According to PBEsol+DMFT, tetragonal BeAg₂TiS₄ [I-42m] (under uniaxial strain of -3% in the [100] direction) has a largest lasting moment of a d shell in the paramagnet of 0.000 μB and a largest instantaneous moment of a d shell of 1.468 μB.

At the PBEsol+DMFT level, vanadium aluminium carbide MAX phase [P6₃/mmc] (under uniaxial strain of -3% in the [11-20] direction) shows a largest lasting moment of a d shell in the paramagnet of 0.126 μB, a largest instantaneous moment of a d shell of 1.783 μB and a mass enhancement of the quasiparticles of 1.211.

According to PBEsol+DMFT, tetragonal ordered Hf₀.₅Ti₀.₅Au [P4mm] has a largest lasting moment of a d shell in the paramagnet of 0.125 μB, a largest instantaneous moment of a d shell of 1.647 μB and a mass enhancement of the quasiparticles of 1.091.

At the PBEsol+DMFT level, cubic Ti₃AlC [Pm-3m] shows a largest lasting moment of a d shell in the paramagnet of 0.118 μB, a largest instantaneous moment of a d shell of 1.602 μB and a mass enhancement of the quasiparticles of 1.184.